With HSE06 hybrid DFT, we obtain for an Ir-for-Al substitution (IrAl) in α-alumina [R-3c] (charge -3, spin 1/2, about C1 symmetry, nucleus: Ir with 3 O at 1.98 to 2.25 Å, part of the defect and with the most spin) (remark: this charge is never the stable one) a N↑ − N↓ in the atom's Voronoi cell of 0.694 electrons, an atomic s spin population ρ_s (PAW sphere) of 0.234 electrons, a p contribution to the site's PAW-sphere spin magnetisation of 0.008 electrons, an integrated d spin density inside the atomic PAW sphere of 0.607 electrons and a f-orbital spin population in the atom's PAW sphere of 0.001 electrons. Calculations on S on O's site next to interstitial F in monoclinic HfO2 [P21/c] (charge 0, spin 1/2, on the O site with 3 Hf at a mean 2.08 Å, about C1 symmetry, nucleus: Hf with 7 O at 2.10 to 2.25 Å and 1 S at 2.55 Å, 2.55 Å from the atom with the most spin) with HSE06 hybrid DFT (remark: this charge is never the stable one) yield a N↑ − N↓ in the atom's Voronoi cell of -0.002 electrons and an integrated d spin density inside the atomic PAW sphere of -0.002 electrons.